Computed values

1. SnPtO4, Ge substituting for Sn in a sheet, 25% Ge: HSEsol calculated widest gap near the Fermi level 3.726 eV, calculated gap between filled and empty levels 3.726 eV
2. SnTe3 (P4/nmm), (100) surface, 11.0 Å film: PBEsol+D3 work function 4.34 eV
3. CaAg2S2 (P-3m1, trigonal): DFT (PBEsol) elastic constant C13 49.35 GPa, elastic constant C33 103.8 GPa, elastic constant C44 32.82 GPa, Poisson's ratio (Hill average) 0.313, longitudinal speed of sound in a polycrystal 4.552 km/s, transverse speed of sound in a polycrystal 2.375 km/s
4. W2Ir3Co3 (P-6m2, hexagonal): DFT (PBEsol) density of states within about 0.4 eV of the Fermi level 0.733 states/eV per atom, spin polarisation near the Fermi level 3.23 %, shear modulus (Hill average) 178.5 GPa, Young's modulus (Hill average) 455.2 GPa, elastic constant C11 600.1 GPa, elastic constant C12 215.2 GPa